Computed values

Calculations on Al1 Co1 Mn1 in P4₂/mnm, tetragonal with r2SCAN yield a cell volume per atom of 12.6 Å³/atom.
With r2SCAN+rVV10, we obtain for Hg1 Se4 Th1 in C2/m, monoclinic a density ρ of 7.29 g/cc and a cohesive energy of 4.06 eV/atom.
With r2SCAN, we obtain for BaTiAs2 in R-3m a formation energy per atom of -1.07 eV/atom.
With r2SCAN+rVV10, we obtain for Ni1 Rh2 Sb3 in R3̄c, rhombohedral a cell volume per atom of 18.4 Å³/atom.
Calculations on Ca1 Fe1 N2 in P2₁/c, monoclinic with r2SCAN yield a net spin moment of 0.00 μ_B/atom.
With a learned potential, harmonic, on a structure that the potential relaxed and DFT didn't, we obtain for Be17 Ru2 in R3̄m, rhombohedral a MLIP-predicted lowest ω_opt(Γ) (< 0 if imaginary) of 128 cm^-1, a ML-potential frequency of the top Gamma-point phonon excluding the LO shift of 870 cm^-1, a lowest vibrational wavenumber among modes that double the unit cell (machine-learned force field, negative when imaginary) of 123 cm^-1, a MLIP minimum phonon frequency ω_min (negative if imaginary, otherwise 0) of 0 cm^-1, a maximum phonon frequency (machine-learning potential) of 884 cm^-1 and an average phonon frequency from a machine-learning interatomic potential of 492 cm^-1.
With r2SCAN, we obtain for the (10-12) surface of Eu2LuS3 in P-3m1 a surface energy per unit area of 0.59 J m-2.
Calculations on BaSrRuNbO6 in Fddd with r2SCAN (remark: the magnetic order is undecided) yield a net spin moment of 0.10 μ_B/atom.
Calculations on Cd4 Pt1 in Im3̄m, cubic (spin polarization neglected) with r2SCAN yield a density ρ of 8.89 g/cc, a cohesive energy of 2.25 eV/atom and a density of states at the Fermi level of 0.229 per eV per atom.
With r2SCAN, we obtain for Al6 N3 O1 in P3m1, trigonal an energy relative to competing phases of 72 meV per atom and a cohesive energy of 5.33 eV/atom.
With r2SCAN+rVV10, we obtain for O6 Te1 Tl2 in P321, trigonal a net spin moment of 0.00 μ_B/atom.
With r2SCAN, we obtain for B1 YS a formation energy per atom of -2.26 eV/atom.
With r2SCAN+DMFT at 600 K with a fixed double counting, we obtain for FeAlSi in P4/nmm (double counting: fixed, bands: r2scan, kelvin: 600) a DMFT magnetic-ion character of the band-edge states (lesser of the two edge values, 0 if there is no gap or a broad band defines it) of 0.00 %.
With r2SCAN, we obtain for Mn1 Sb2 Ti3 Zr3 in P6̄2m, hexagonal a formation energy per atom of -0.53 eV/atom.
With r2SCAN, we obtain for Hf1 Ti7 in Fm3̄m, cubic a highest magnetic moment on any atom of 0.46 Bohr magnetons, a magnetization of 0.00 T, a magnitude of the spin polarization at the Fermi level of 0.00 % and an energy of the lowest non-ferromagnetic order relative to the ferromagnetic state of -4 meV per magnetic atom.
With r2SCAN, we obtain for Mn2 N3 in Pbca, orthorhombic a cell volume per atom of 13.2 Å³/atom.
Calculations on Cr1 In3 Mg2 S8 in R3̄m, rhombohedral with HSE06 yield a computed band gap of 2.58 eV.
With r2SCAN+rVV10, we obtain for Ir1 Sb1 Te4 in P2₁/c, monoclinic a density ρ of 7.89 g/cc, an energy relative to competing phases of 65 meV per atom and a cohesive energy of 3.58 eV/atom.
With r2SCAN+rVV10, we obtain for O5 Pt1 Y2 in Pbam, orthorhombic a net spin moment of 0.00 μ_B/atom.
Calculations on Al1 F1 in P3, trigonal with r2SCAN yield a cell volume per atom of 13.3 Å³/atom.
Calculations on Mo1 S1 in Pnma, orthorhombic with r2SCAN+rVV10 yield a formation energy per atom of -0.52 eV/atom.
With r2SCAN+U, we obtain for O16 Si3 V10 in R3̄m, rhombohedral a net spin moment of 0.00 μ_B/atom.
With derived from the RPA on the volume (on r2SCAN's orbitals), we obtain for CuReN2 in P63/mmc a theoretical density from the RPA equilibrium volume of 10.77 g/cc.
With r2SCAN, we obtain for Fe1 Rh3 Sc4 in Im3̄m, cubic a cell volume per atom of 16.6 Å³/atom.
Calculations on Co5 Mn2 Sn1 in Amm2, orthorhombic with r2SCAN yield a bulk modulus K of 177 GPa.
Calculations on GeSi2O6 in P3212 with r2SCAN yield a formation energy per atom of -2.59 eV/atom.
With r2SCAN+rVV10, we obtain for Ge1 Ni2 Te5 in P2₁/m, monoclinic a density ρ of 7.30 g/cc, an energy relative to competing phases of 41 meV per atom, a cohesive energy of 3.46 eV/atom and a density of states at the Fermi level of 0.47 per eV per atom.
With r2SCAN, we obtain for O6 Pt1 Ti2 in P3̄1m, trigonal a cell volume per atom of 10.3 Å³/atom.
Calculations on Cr3Co6NiH10 in C2/m with r2SCAN yield a formation energy per atom of 0.09 eV/atom.
Calculations on BeZrTe in P-3m1 with r2SCAN yield a net spin moment of 0.00 μ_B/atom.
With B3LYP, we obtain for Dy2Ti2O7 in C2/m a cell volume per atom of 15.1 Å³/atom.
Calculations on B6 Ge1 K2 Si1 in R3m, rhombohedral with r2SCAN yield a formation energy per atom of -0.09 eV/atom.